- hydroxylated α-Al2O3 substrate, (0001) face, bridging OH site density 15.3 nm⁻², reaction O-H* + (O)2SiHCl* → (O)3SiH* + HCl (later ligand exchange; following O-H* + SiHCl3 → O-SiHCl2* + HCl and then O-H* + O-SiHCl2* → (O)2SiHCl* + HCl; the grafted Si is bonded to two O of the surface), 1.37 nm² supercell: HSE06-D3(BJ)//r2SCAN+rVV10 (remark: not checked against measurements) reaction energy (to the separated products) 0.90 eV
- otherwise clean Ge(001)-2×1, reaction SiHCl2* → SiHCl* + Cl* (decomposition of an adsorbed fragment; the group's Cl moves to a surface Ge atom that is bonded to its site, and its Si atom bonds to a surface Ge atom that is bonded to its site) at neighbouring atoms of two dimers in one row (Ge-SiHCl2 and Ge-H), 2.56 nm² cell: HSE06-D3(BJ)//r2SCAN+rVV10 (remark: not checked against measurements; a state with two lone dangling bonds may have a lower, spin-polarized form; the reference surface relaxed to a lower form) reaction energy 0.35 eV
- reaction Zr(CH3O)(MeCp)2(CH3)* + H* → Zr(MeCp)2(CH3)* + CH3OH* on Al-terminated D023-ZrAl3(110): RPBE//rev-vdW-DF2 (remark: this method puts whole depositions too far uphill) reaction energy (each species adsorbed separately) 0.61 eV
- Mo(110) with 3.6 Cl/nm² on the terrace, etch step *MoCl + *Cl → MoCl2(g) (the Mo is an adatom, and takes Cl from the terrace), 1.12 nm² supercell: RPBE//r2SCAN+rVV10 (remark: not checked against measurements) reaction energy (to the adsorbed products, before desorption) -0.34 eV
- amorphous-phase LaAlO3, reaction Al-O + NH3 → Al-NH2 + H-O of one molecule with one Al-O bond, on average for 3 bonds taken as representative: PBE0-D3(BJ) on r2SCAN+rVV10 geometries (remark: the same calculation in r2SCAN+rVV10 missed its lab check on reaction energies; a learned potential made the glass; the search is unsure in glasses with a metal; at some sites the attacked bond doesn't fully break; at some sites the search may have missed a lower form; at some sites it includes a lasting rearrangement of the glass) reaction energy (from the free gas and the empty glass, negative if favourable) 1.35 eV
- decomposition of adsorbed Pt(CH2)(CH3)(CO)2 to adsorbed Pt(CH3)(CO)2 and adsorbed CH2 on the Pt(111) surface: rev-vdW-DF2 (remark: this method puts whole depositions too far uphill; a bond is so stretched that an adsorbate may be little more than its pieces; a ligand is bound by another atom than usual) reaction energy (each species adsorbed separately) 0.14 eV
- *O3 → *O2 + *O on CO*-precovered Rh(111), 9.9 CO* nm⁻², supercell area of 1.01 nm²: r2SCAN+rVV10//rev-vdW-DF2 (remark: not checked against measurements; it may split as it lands; the slab's lower magnetic state isn't used) reaction energy (each species adsorbed separately) -2.12 eV
- elementary step HCOOH* → HCO* + OH* on Ru(0001) at an Cl precoverage of 5.9 nm⁻², supercell area of 1.02 nm²: r2SCAN+rVV10//rev-vdW-DF2 (remark: not checked against measurements) reaction energy (each species adsorbed separately) 0.14 eV